a learned potential gives a-S₈₅As₉Si₆ a density ρ of 2.103 g/cm^3, a number of atoms per unit volume of 35.50 atoms/nm³ and a mean coordination number (MCN) of 2.209. r2SCAN+rVV10 gives a-HfO₂-SiO₂-Al₂O₃ (molar ratio 62.6:25.7:11.7) (remark: a learned potential made the glass) a density ρ of 6.733 g/cm^3, a Young's modulus (Y) of 127 GPa, a mean number of nearest neighbours around a cation of 5.45, a bond length (mean) of 1.971 Å and a formation energy per atom (E_form) of -3.43 eV/atom. r2SCAN+rVV10 predicts that amorphous Si71P17Al12 oxide (remark: a learned potential made the glass) has a density ρ of 2.295 g/cm^3, a Young's modulus (Y) of 64.9 GPa, a mean number of nearest neighbours around a cation of 4.03, a bond length (mean) of 1.624 Å and a formation energy per atom (E_form) of -2.87 eV/atom. r2SCAN+rVV10 predicts that amorphous Si50Al25Y25 oxide (remark: a learned potential made the glass) has a density ρ of 3.291 g/cm^3, a Young's modulus (Y) of 92.2 GPa, a mean number of nearest neighbours around a cation of 4.73, a bond length (mean) of 1.909 Å and a formation energy per atom (E_form) of -3.24 eV/atom. r2SCAN+rVV10 predicts that a-Al₂O₃-SiO₂-ZrO₂ (molar ratio 62.6:29.3:8.1) (remark: a learned potential made the glass) has a density ρ of 3.195 g/cm^3, a Young's modulus (Y) of 145 GPa, a mean number of nearest neighbours around a cation of 4.60, a bond length (mean) of 1.811 Å and a formation energy per atom (E_form) of -3.18 eV/atom. r2SCAN+rVV10 predicts that amorphous HfO₂-doped TeO₂ (13 mol% HfO₂) (remark: a learned potential made the glass) has a density ρ of 5.916 g/cm^3, a Young's modulus (Y) of 52.3 GPa, a mean number of nearest neighbours around a cation of 4.29, a bond length (mean) of 1.984 Å and a formation energy per atom (E_form) of -1.44 eV/atom. r2SCAN+rVV10 gives a-Al₂O₃-HfO₂-ZrO₂ (molar ratio 37:41.1:21.9) (remark: a learned potential made the glass) a density ρ of 5.791 g/cm^3, a Young's modulus (Y) of 147 GPa, a mean number of nearest neighbours around a cation of 5.44, a bond length (mean) of 1.973 Å and a formation energy per atom (E_form) of -3.45 eV/atom. r2SCAN+rVV10 gives a-Se₆₄Ge₁₅Te₁₄As₇ (remark: a learned potential made the glass) a density ρ of 4.449 g/cm^3, a Young's modulus (Y) of 15.0 GPa, an average CN of 2.38, a bond length (mean) of 2.436 Å and a formation energy per atom (E_form) of -0.0717 eV/atom. r2SCAN+rVV10 predicts that a-Te₄₅Ge₂₁S₂₁Sb₁₃ (remark: a learned potential made the glass) has a density ρ of 4.905 g/cm^3, a Young's modulus (Y) of 20.3 GPa, an average CN of 2.58, a bond length (mean) of 2.592 Å and a formation energy per atom (E_form) of -0.0551 eV/atom. r2SCAN+rVV10 predicts that a-Ge₃₄Se₃₀Te₂₆As₁₀ (remark: a learned potential made the glass) has a density ρ of 4.880 g/cm^3, a Young's modulus (Y) of 22.3 GPa, an average CN of 2.76, a bond length (mean) of 2.509 Å and a formation energy per atom (E_form) of -0.0535 eV/atom. r2SCAN meta-GGA gives Fe₆₈Si₂₀B₁₂ amorphous alloy (remark: a learned potential made the glass) a density ρ of 6.753 g/cm^3, an average CN of 12.1, a bond length (mean) of 2.499 Å and a formation energy per atom (E_form) of -0.0605 eV/atom. r2SCAN+rVV10 gives a-Ga₂O₃-SnO₂-ZnO (molar ratio 29.9:57.1:13) (remark: a learned potential made the glass) a density ρ of 6.075 g/cm^3, a Young's modulus (Y) of 129 GPa, a mean number of nearest neighbours around a cation of 5.32, a bond length (mean) of 2.000 Å and a formation energy per atom (E_form) of -1.85 eV/atom. r2SCAN+rVV10 gives amorphous Ge50Se35Te15 (remark: a learned potential made the glass) a density ρ of 5.024 g/cm^3, a Young's modulus (Y) of 30.4 GPa, an average CN of 3.02, a bond length (mean) of 2.541 Å and a formation energy per atom (E_form) of -0.0619 eV/atom. r2SCAN meta-GGA gives amorphous W60Ta40 (remark: a learned potential made the glass) a density ρ of 17.52 g/cm^3, an average CN of 12.8, a bond length (mean) of 2.930 Å and a formation energy per atom (E_form) of 0.265 eV/atom. r2SCAN meta-GGA gives Fe₆₈Si₁₆Zr₁₆ amorphous alloy (remark: a learned potential made the glass) a density ρ of 6.967 g/cm^3, an average CN of 12.3, a bond length (mean) of 2.680 Å and a formation energy per atom (E_form) of -0.113 eV/atom. r2SCAN+rVV10 predicts that a-HfO₂-La₂O₃-ZrO₂-Nb₂O₅ (molar ratio 40:18.7:35:6.2) (remark: a learned potential made the glass) has a density ρ of 6.851 g/cm^3, a Young's modulus (Y) of 109 GPa, a mean number of nearest neighbours around a cation of 6.58, a bond length (mean) of 2.239 Å and a formation energy per atom (E_form) of -3.64 eV/atom.